First-principles data

Task: estimate the WC result for TaNb (Cmmm, No. 65).
Answer: density of states at the Fermi energy 1.382 states/eV per atom and ⟨vF⟩ 5.465 10⁵ m/s

Task: estimate the PBE result for MgSn3 (P63/mmc, No. 194).
Answer: density of states at the Fermi energy 0.582 states/eV per atom

Task: estimate the PBE result for HfMo3N4 (P4/mmm).
Answer: density of states at the Fermi energy 0.664 states/eV per atom

Q: What does PBE give for PtCu5 (C2/m)?
A: The density of states at the Fermi energy is 0.360 states/eV per atom.

Q: What does r²SCAN give for Sr2Mn2ZnSb3 (I4mm, No. 107)?
A: The density of states at the Fermi energy is 0.258 states/eV per atom, the spin polarization near EF is 10.04 % and the largest atomic spin magnetic moment is 3.736 μ_B.

Q: What does AM05 give for MgFeAu (Amm2, No. 38) (at 5 GPa)?
A: The density of states at the Fermi energy is 0.811 states/eV per atom, the spin polarization near EF is -59.82 % and the largest atomic spin magnetic moment is 2.610 μ_B.

Task: estimate the PBEsol result for LaZrC4 (P-1, No. 2) (on the lattice of CaZrC4).
Answer: density of states at the Fermi energy 0.285 states/eV per atom

Q: What does r²SCAN give for Au4C2Ge (R3m) (at 3 GPa) (remark: doubtful)?
A: The density of states at the Fermi energy is 0.446 states/eV per atom.

Task: estimate the PBEsol result for NiZnGe2 (P-3m1) (on the lattice of NiZnSn2).
Answer: density of states at the Fermi energy 0.474 states/eV per atom and ⟨vF⟩ 6.647 10⁵ m/s

Task: estimate the LDA result for GaAlNAs (P3m1, No. 156) (-3% biaxial strain in the (0001) plane, other dimensions held) (remark: doubtful).
Answer: density of states at the Fermi energy 0.149 states/eV per atom

Q: What does LDA give for CaGa2 (R-3m)?
A: The density of states at the Fermi energy is 0.658 states/eV per atom.

Q: What does PBEsol give for Li2Ga (P-62m, No. 189) (on the lattice of Ag2Ga)?
A: The density of states at the Fermi energy is 0.403 states/eV per atom.

Task: estimate the r²SCAN result for VRuO4 (Cmmm, No. 65) (+1.2% uniaxial strain along [001]).
Answer: density of states at the Fermi energy 0.626 states/eV per atom

Q: What does r²SCAN+rVV10 give for CdCuSn2O6 (R3)?
A: The density of states at the Fermi energy is 0.368 states/eV per atom, the spin polarization near EF is -100 % and the largest atomic spin magnetic moment is 0.663 μ_B.

Task: estimate the revTPSS result for InGaNAs (P3m1, No. 156) (+1.2% uniaxial strain along [1-100]).
Answer: density of states at the Fermi energy 0.344 states/eV per atom

Task: estimate the PBE result for FeRu3Zn2Ge2 (I4mm, No. 107).
Answer: density of states at the Fermi energy 0.836 states/eV per atom, spin polarization near EF -58.96 % and largest atomic spin magnetic moment 2.145 μ_B

Q: What does PBEsol give for NiCu (Pm-3m)?
A: The density of states at the Fermi energy is 1.440 states/eV per atom, the ⟨vF⟩ is 1.911 10⁵ m/s, the spin polarization near EF is -66.48 %, the largest atomic spin magnetic moment is 0.177 μ_B and the energy relative to the CuPt-type phase is 78.14 meV per atom.

Task: estimate the PBE result for PbGe (F-43m, No. 216) (on the lattice of SnGe).
Answer: density of states at the Fermi energy 0.113 states/eV per atom

Task: estimate the PBEsol result for TaW3 (Fm-3m).
Answer: density of states at the Fermi energy 0.414 states/eV per atom and ⟨vF⟩ 7.346 10⁵ m/s

Q: What does r²SCAN give for L12 Ni3Fe (Pm-3m, No. 221)?
A: The density of states at the Fermi energy is 0.625 states/eV per atom, the ⟨vF⟩ is 3.882 10⁵ m/s, the spin polarization near EF is -58.55 % and the largest atomic spin magnetic moment is 3.186 μ_B.
When it is measured, the ordered moment is 2.97 μB (Cu3Au type (L1_2), for Fe, 298 K, neutron diffraction and magnetization).

Task: estimate the LAK result for VCo2 (P-3m1, No. 164).
Answer: density of states at the Fermi energy 0.868 states/eV per atom, ⟨vF⟩ 3.421 10⁵ m/s, spin polarization near EF -8.47 % and largest atomic spin magnetic moment 1.746 μ_B

Task: estimate the PBE result for AuAgHg2 (Pmm2, No. 25) (-0.75% biaxial strain in the (001) plane).
Answer: density of states at the Fermi energy 0.331 states/eV per atom

Task: estimate the PBEsol result for PtNiGeSi (P21) (+3% biaxial strain in the (100) plane).
Answer: density of states at the Fermi energy 0.461 states/eV per atom, strain energy Es 9.086 meV per atom and half-trace of the in-plane stress tensor (compression negative) 3.633 GPa

Task: estimate the PBE result for Ni6BSi2 (P-62m).
Answer: density of states at the Fermi energy 0.457 states/eV per atom